Q: What does r2SCAN give for SrBF5 (Pmn21)?
A: The 50th-percentile optical transition energy is 18.40 eV.

Task: estimate the PBEsol result for Sc₃Co₂Ga (P4/mmm) (↑↓↑↓ spin stacking of (100) planes).
Answer: electronic density of states near the Fermi level (within about 0.4 eV) 0.626 states/eV per atom, largest on-site spin moment 0.083 μ_B and energy relative to the ferromagnetically initialized state 8.09 meV per Co atom

Q: What does r2SCAN give for MnNi₆ (C2/m)?
A: The electronic density of states near the Fermi level (within about 0.2 eV) is 0.952 states/eV per atom, the spin polarization around the Fermi energy is -68.83 % and the largest on-site spin moment is 3.492 μ_B.

Task: estimate the SCC-DFTB+LJ (tight binding) result for C₉H₅N (P-1) (-1.5% isotropic strain within the (010) plane).
Answer: theoretical band gap Eg 3.72 eV